{"compound": "LaRuGe2Si", "space_group": "I4mm", "method": "r2SCAN meta-GGA", "shear modulus [GPa]": 56.7, "Young's modulus [GPa]": 145, "Poisson ratio": 0.28, "density [g/cm³]": 7.10, "hydrostatic bulk modulus [GPa]": 108, "universal anisotropy index": 0.03}
{"compound": "YNi3", "space_group": "R-3m", "method": "r2SCAN meta-GGA", "shear modulus [GPa]": 59.6, "Young's modulus [GPa]": 157, "Poisson ratio": 0.32, "density [g/cm³]": 7.79, "hydrostatic bulk modulus [GPa]": 144, "universal anisotropy index": 0.21}
{"compound": "TlCr3Se5", "space_group": "C2/m", "method": "r2SCAN meta-GGA", "shear modulus [GPa]": 28.0, "Young's modulus [GPa]": 69.9, "Poisson ratio": 0.25, "density [g/cm³]": 6.24, "hydrostatic bulk modulus [GPa]": 44.7, "universal anisotropy index": 0.47}
{"compound": "Ba2LaAlTe5", "space_group": "Cmc21", "method": "r2SCAN+rVV10", "shear modulus [GPa]": 16.1, "Young's modulus [GPa]": 41.2, "Poisson ratio": 0.28, "density [g/cm³]": 5.41, "hydrostatic bulk modulus [GPa]": 30.6, "universal anisotropy index": 0.95}
{"compound": "FePd6Sb", "space_group": "P4/mmm", "method": "r2SCAN meta-GGA", "shear modulus [GPa]": 58.6, "Young's modulus [GPa]": 158, "Poisson ratio": 0.35, "density [g/cm³]": 11.1, "hydrostatic bulk modulus [GPa]": 174, "universal anisotropy index": 0.43}
{"compound": "Mg3In2F8", "space_group": "C2/m", "method": "r2SCAN+rVV10", "shear modulus [GPa]": 8.4, "Young's modulus [GPa]": 22.4, "Poisson ratio": 0.34, "density [g/cm³]": 3.59, "hydrostatic bulk modulus [GPa]": 17.4, "universal anisotropy index": 26}
{"compound": "LaIrAl", "space_group": "Pnma", "method": "r2SCAN meta-GGA", "shear modulus [GPa]": 42.1, "Young's modulus [GPa]": 110, "Poisson ratio": 0.31, "density [g/cm³]": 9.46, "hydrostatic bulk modulus [GPa]": 93.8, "universal anisotropy index": 0.30}
{"compound": "Ba3Rh2MoO9", "space_group": "P63/mmc", "method": "r2SCAN meta-GGA", "shear modulus [GPa]": 62.5, "Young's modulus [GPa]": 164, "Poisson ratio": 0.31, "density [g/cm³]": 7.03, "hydrostatic bulk modulus [GPa]": 144, "universal anisotropy index": 0.12}
{"compound": "KInP", "space_group": "C2/m", "method": "r2SCAN+rVV10", "shear modulus [GPa]": 10.6, "Young's modulus [GPa]": 28.6, "Poisson ratio": 0.35, "density [g/cm³]": 3.58, "hydrostatic bulk modulus [GPa]": 32.1, "universal anisotropy index": 16}
{"compound": "meisserite (Na5UO2(HSO4)(SO4)3·H2O)", "method": "r2SCAN meta-GGA", "shear modulus [GPa]": 18.5, "Young's modulus [GPa]": 47.4, "Poisson ratio": 0.28, "density [g/cm³]": 3.31, "hydrostatic bulk modulus [GPa]": 33.3, "universal anisotropy index": 1.1}
{"compound": "YBiO2S", "space_group": "P21/m", "method": "r2SCAN meta-GGA", "shear modulus [GPa]": 34.7, "Young's modulus [GPa]": 92.0, "Poisson ratio": 0.33, "density [g/cm³]": 6.54, "hydrostatic bulk modulus [GPa]": 86.1, "universal anisotropy index": 1.8}
{"compound": "Zr2Ga2Al", "space_group": "Fdd2", "method": "r2SCAN meta-GGA", "shear modulus [GPa]": 79.0, "Young's modulus [GPa]": 195, "Poisson ratio": 0.23, "density [g/cm³]": 6.41, "hydrostatic bulk modulus [GPa]": 122, "universal anisotropy index": 0.07}
{"compound": "Ta2Co3Au2", "space_group": "R-3m", "method": "r2SCAN meta-GGA", "shear modulus [GPa]": 64.9, "Young's modulus [GPa]": 173, "Poisson ratio": 0.33, "density [g/cm³]": 14.7, "hydrostatic bulk modulus [GPa]": 174, "universal anisotropy index": 0.28}
{"compound": "PtAgZn4", "space_group": "C2/m", "method": "r2SCAN meta-GGA", "shear modulus [GPa]": 35.8, "Young's modulus [GPa]": 98.0, "Poisson ratio": 0.37, "density [g/cm³]": 10.7, "hydrostatic bulk modulus [GPa]": 125, "universal anisotropy index": 2.5}
{"compound": "Y3GaC", "space_group": "Imma", "method": "r2SCAN meta-GGA", "shear modulus [GPa]": 59.8, "Young's modulus [GPa]": 145, "Poisson ratio": 0.21, "density [g/cm³]": 5.09, "hydrostatic bulk modulus [GPa]": 82.5, "universal anisotropy index": 0.06}
{"compound": "MgZnO2", "space_group": "I-42d", "method": "r2SCAN meta-GGA", "shear modulus [GPa]": 45.4, "Young's modulus [GPa]": 123, "Poisson ratio": 0.35, "density [g/cm³]": 4.28, "hydrostatic bulk modulus [GPa]": 137, "universal anisotropy index": 2.3}